α′-Ag3In, (110) surface plane, terminated by a half layer of AgIn over 2 Ag / r2SCAN / surface energy σ 0.9 J/m2